Simulation summary

When AsPSe3 in P3 (gap: HSE06, wavelength: 589, thickness: 50) is calculated with r2SCAN with independent particles and HSE06's gap, where absorption reaches 1 per μm (remark: by direct transitions alone, 0.10 eV above the indirect gap), the optical absorption edge taken at α = 1 μm⁻¹ is 1.53 eV. When chalcopyrite silver gallium diselenide in I-42d, #122 is calculated with r2SCAN+rVV10 with independent particles and HSE06's gap, where absorption reaches 1 per μm, the optical absorption edge taken at α = 1 μm⁻¹ is 1.59 eV. We ran r2SCAN with independent particles and r2SCAN's gap, where absorption reaches 1 per μm on tin(II) sulfide (SnS) in P2_13, #198 (gap: own, wavelength: 589, thickness: 500) (remark: by direct transitions alone, 0.05 eV above the indirect gap) and found that its optical absorption edge taken at α = 1 μm⁻¹ is 2.02 eV. We ran r2SCAN+rVV10 with independent particles and HSE06's gap, where absorption reaches 1 per μm on BaS2 in I4/mcm (remark: by direct transitions alone, 0.54 eV above the indirect gap) and found that its optical absorption edge taken at α = 1 μm⁻¹ is 2.91 eV. When Ca4Hg3Zn4F18 in P-1, #2 is calculated with r2SCAN with independent particles and HSE06's gap, where absorption reaches 1 per μm (remark: by direct transitions alone, 0.30 eV above the indirect gap), the optical absorption edge taken at α = 1 μm⁻¹ is 3.43 eV. When silicon dichloride (SiCl2) in Pnma, #62 is calculated with an independent-particle absorption spectrum (r2SCAN, shifted to HSE06's gap), the optical absorption edge taken at α = 1 μm⁻¹ is 2.93 eV, the IPA optical dielectric constant is 3.37, the V-number is 8.0 and the calculated blueshift of the optical absorption onset from the electronic band gap is 0.00 eV. When KAuSe2 in P4/mbm is calculated with r2SCAN+rVV10 with independent particles and r2SCAN+rVV10's gap, where absorption reaches 1 per μm (remark: by direct transitions alone, 0.57 eV above the indirect gap), the optical absorption edge taken at α = 1 μm⁻¹ is 1.53 eV. We ran r2SCAN+rVV10 with independent particles and HSE06's gap, where absorption reaches 1 per μm on Rb2Na2BaP2 in P2_1/m, #11 (remark: by direct transitions alone, 0.16 eV above the indirect gap) and found that its optical absorption edge taken at α = 1 μm⁻¹ is 1.53 eV. When Lu6PtCl10 in P-1, #2 is calculated with r2SCAN+rVV10 with independent particles and HSE06's gap, where absorption reaches 1 per μm (remark: by direct transitions alone, 0.20 eV above the indirect gap), the optical absorption edge taken at α = 1 μm⁻¹ is 1.59 eV. When Rb2AlBiH2 in Imm2, #44 (gap: own, wavelength: 589, thickness: 500) is calculated with r2SCAN with independent particles and r2SCAN's gap, where absorption reaches 1 per μm (remark: by direct transitions alone, 0.15 eV above the indirect gap), the optical absorption edge taken at α = 1 μm⁻¹ is 1.76 eV. We ran r2SCAN+rVV10 with independent particles and r2SCAN+rVV10's gap, where absorption reaches 1 per μm on Cd2ZnTe3 in Imm2, #44 and found that its optical absorption edge taken at α = 1 μm⁻¹ is 1.40 eV. We ran an independent-particle absorption spectrum (r2SCAN+D4, shifted to HSE06's gap) on 3R-MoTe2 in R3m (remark: by direct transitions alone, 0.19 eV above the indirect gap) and found that its optical absorption edge taken at α = 1 μm⁻¹ is 1.47 eV. We ran r2SCAN+rVV10 with independent particles and HSE06's gap, where absorption reaches 1 per μm on MgAl2Te4 in R-3m (remark: 0.39 eV above the gap) and found that its optical absorption edge taken at α = 1 μm⁻¹ is 1.82 eV. We ran r2SCAN+rVV10 with independent particles and HSE06's gap, where absorption reaches 1 per μm on AgAlSn2P4 in I-4, #82 and found that its optical absorption edge taken at α = 1 μm⁻¹ is 1.35 eV. We ran r2SCAN with independent particles and HSE06's gap, where absorption reaches 1 per μm on Cu3TaTe2Se2 in Cmm2, #35 (gap: HSE06, wavelength: 589, thickness: 500) (remark: by direct transitions alone, 0.73 eV above the indirect gap) and found that its optical absorption edge taken at α = 1 μm⁻¹ is 2.62 eV. When Ba3BeO3Te in P6_3/mmc, #194 is calculated with r2SCAN with independent particles and HSE06's gap, where absorption reaches 1 per μm, the optical absorption edge taken at α = 1 μm⁻¹ is 4.12 eV.